Computed values

(NH4)2NbCl6 in Fm-3m; r2SCAN+rVV10; effective valence band density of states (300 K) 5.4e+20 cm⁻³; splitting between the top valence band and the next same-spin band 2.39 eV; magnitude of the VBM offset between spin channels 2.41 eV
I$_{6}$In$_{2}$RbTi in P1; r2SCAN+U+rVV10; effective valence band density of states (300 K) 7.6e+19 cm⁻³; splitting between the top valence band and the next same-spin band 0.19 eV; magnitude of the VBM offset between spin channels 0.01 eV
sodium magnesium uranium sulfide Na<sub>2</sub>MgUS<sub>4</sub> in P2/m, monoclinic; r2SCAN; effective valence band density of states (300 K) 3e+20 cm⁻³; splitting between the top valence band and the next same-spin band 0.43 eV; magnitude of the VBM offset between spin channels 1.80 eV
C<sub>12</sub>H<sub>8</sub>Cl<sub>2</sub>CoN<sub>4</sub> in Fdd2, orthorhombic; r2SCAN+rVV10; effective valence band density of states (300 K) 8e+20 cm⁻³; splitting between the top valence band and the next same-spin band 0.00 eV; magnitude of the VBM offset between spin channels 0.22 eV
lithium neptunium selenide LiNpSe<sub>2</sub> in R-3m, rhombohedral; r2SCAN; effective valence band density of states (300 K) 2.7e+19 cm⁻³; splitting between the top valence band and the next same-spin band 0.18 eV; magnitude of the VBM offset between spin channels 1.69 eV
jarosite-type KFe<sub>3</sub>(SeO<sub>4</sub>)<sub>2</sub>(OH)<sub>6</sub>; r2SCAN+U; effective valence band density of states (300 K) 5.6e+19 cm⁻³; splitting between the top valence band and the next same-spin band 0.78 eV; magnitude of the VBM offset between spin channels 0.50 eV
silver manganese fluoride Ag<sub>2</sub>MnF<sub>6</sub> in P-3, trigonal; r2SCAN+U; effective valence band density of states (300 K) 8.8e+20 cm⁻³; splitting between the top valence band and the next same-spin band 0.01 eV; magnitude of the VBM offset between spin channels 0.04 eV
C<sub>17</sub>H<sub>16</sub>ClCuN<sub>3</sub>O<sub>2</sub> in P2<sub>1</sub>, monoclinic; r2SCAN+rVV10; effective valence band density of states (300 K) 1.2e+21 cm⁻³; splitting between the top valence band and the next same-spin band 0.00 eV; magnitude of the VBM offset between spin channels 0.01 eV